Computed values

orthorhombic Ga4PBiSb2 [Pmm2] by GGA-PBEsol -> computed band gap 0.00 eV